Y2LuAlO6 (R-3) (-2% biaxial strain in the (10-10) plane) was studied in DFT (PBEsol), where its strain energy equals 8.406 meV atom⁻¹ and its half-trace of the in-plane stress tensor (compression negative) equals -5.704 GPa.

mercury phosphide (HgP2) (No. 33) was studied in PET-OMat-S (machine-learned potential), where its average volume per atom equals 24 Å³ per atom.

Within PET-OMAD-S (machine-learned potential), the Na-Ca-Cd-Bi compound NaCaCdBi (No. 216) is found to have a lowest optical phonon frequency at Γ (imaginary shown as negative) of 62.19 cm^-1.

Within optB88-vdW, the V-Ru compound V5Ru (No. 65) (biaxially strained by -0.75% in the (100) plane) is found to have a N(E) within ~0.2 eV of EF of 0.924 states/eV per atom.

potassium sodium tin bromide (KNaSn2Br6) (No. 146) was studied in DFT (PBEsol), where its electron effective mass m* equals 0.83 m_0.

NaLi7O4 (Imm2) was studied in HISS, where its computed E_gap equals 5.5 eV.

Within DFT-LDA, barium manganese germanide (BaMnGe) (No. 129) is found to have a net magnetization of 1.1 μB per atom.

Ge3Si6C (No. 8) was studied in HISS, where its computed E_gap equals 0.9 eV.

Within DFT-LDA, the Zr-Cu-Ga-Al compound Zr2Cu2GaAl (No. 187) is found to have a N(E) within ~0.2 eV of EF of 0.818 states/eV per atom.

Within DFT (PBEsol), yttrium hafnium boride (YHf2B6) (No. 191) is found to have an average volume per atom of 10 Å³ per atom.

NaCl-type CrC (biaxially strained by -1.6% in the (110) plane) was studied in r2SCAN meta-GGA, where its D_calc equals 6.115 g/cm3, its average nearest-neighbour interatomic distance equals 2.036 Å, its shortest center-to-vertex distance in the Cr coordination polyhedron equals 2.036 Å, its longest Cr–X distance (X = first-shell neighbor) equals 2.066 Å and its strain component in the direction normal to (110) equals 1.316 %.

Zr4S2Se5Te (P3m1) (on the lattice of Sn4S2Se5Te) was studied in r2SCAN+rVV10, where its average nearest-neighbour interatomic distance equals 2.675 Å and its mean bond length between the Zr site and its 6 nearest neighbours equals 2.695 Å.

Within r2SCAN meta-GGA, TaRh2Ni (P4/mmm) (remark: without LO-TO splitting) is found to have a highest phonon wavenumber at q = 0 (without LO–TO splitting) of 237 cm^-1.

tantalum oxide (TaO) (No. 166) (P = 4 GPa) was studied in DFT-LDA (remark: without LO-TO splitting), where its highest phonon wavenumber at q = 0 (without LO–TO splitting) equals 373 cm^-1.

Within PBEsol+DMFT, the Co-Pt-Mn compound Co3PtMn4 (No. 229) is found to have a largest long-lived d-shell local moment in the paramagnetic state of 3.512 μB and a maximum short-time (τ = 0) d-shell moment of 3.678 μB.

calcium bismuth bromide (Ca2BiBr) (No. 166) (ε_[0001] = +1%, uniaxial) was studied in r2SCAN+SOC, where its strain energy equals 0.293 meV atom⁻¹ and its σ (uniaxial, tension positive) equals 0.287 GPa.

Within rVV10, NbMoSSe3 (No. 156) (remark: without LO-TO splitting) is found to have a highest phonon wavenumber at q = 0 (without LO–TO splitting) of 392 cm^-1.

ordered Hf0.25Zr0.75C (No. 221) was studied in r2SCAN meta-GGA, where its N(E) within ~0.2 eV of EF equals 0.122 states/eV per atom.

TaNiGa (F-43m) was studied in B1WC, where its average volume per atom equals 15 Å³ per atom.

the Sc-Ti-Re compound ScTiRe4 (No. 216) (cell parameters taken from ScTiMn4) was studied in r2SCAN meta-GGA (remark: without LO-TO splitting), where its highest phonon wavenumber at q = 0 (without LO–TO splitting) equals 409 cm^-1.

Within rVV10, Pb4At5I3 (No. 8) is found to have an average volume per atom of 44 Å³ per atom.

Within PET-MAD-S 1.6 (machine-learned potential), Mg2ZnCd3Se3Te3 (No. 8) is found to have a bulk modulus K of 42 GPa.

Within DFT-LDA, Ba2HfS2Te2 (I4/mmm) is found to have a computed direct band gap of 0.152 eV.

Within MACE-MPA-0 (machine-learned potential), the Y-V-Ir-Al compound YVIr2Al (No. 119) is found to have a C44 of 42.80 GPa and a ν_VRH of 0.370.

cesium rubidium zinc selenide (CsRbZnSe) (No. 216) was studied in DFT (PBEsol), where its direction-averaged optical dielectric constant equals 6.793, its long-wavelength index of refraction (isotropic average) equals 2.606 and its linear birefringence (e-ray index minus o-ray index) equals 0.000.

scandium lead germanide (Sc4Pb3Ge) (No. 8) was studied in DFT (PBEsol), where its ΔEf equals -0.5 eV/atom.

yttrium scandium gallium nitride (Y2Sc2GaN5) (No. 71) was studied in CAM-B3LYP, where its computed direct band gap equals 5.264 eV.

the Zr-Sn compound Zr2Sn (No. 140) was studied in DFT (PBEsol) (remark: without LO-TO splitting), where its highest phonon wavenumber at q = 0 (without LO–TO splitting) equals 259 cm^-1.

Within r2SCAN+rVV10, zirconium arsenide (Zr2As) (No. 139) (P = 4 GPa) is found to have a computed E_gap of 0.0 eV.

Within HSE06 hybrid DFT, the Mn-Ru-Al compound Mn2RuAl3 (No. 123) is found to have an average volume per atom of 14 Å³ per atom.

Within rev-vdW-DF2, In3GaSe3S (R3m) is found to have a ΔEf of -0.5 eV/atom.

Within DD-r2SCANH, O (No. 63) (P = 1.5 GPa) is found to have a computed direct band gap of 2.109 eV.